Calculated properties

With r2SCAN ΔSCF, we obtain for an O atom (neighbours Ga at 1.84 Å (which has 3 O), Ga at 1.87 Å (4 O), In at 2.34 Å (5 O); 2.59 Å from the defect) at an O vacancy holding two H (charge 0; as two H on metals; the missing O was bonded to 2 In, 1 Ga and 1 Zn; nearest metals In at 2.0 Å, Ga at 2.3 Å, In at 2.5 Å, Zn at 2.5 Å and Zn at 3.4 Å) in reduced-density amorphous InGaZnO4 (ρ = 4.75 g cm⁻³) (remark: not checked against measurements; a learned potential made the glass) a XPS chemical shift ΔEb of the O 1s level relative to its mean in the defect-free film of 0.08 eV.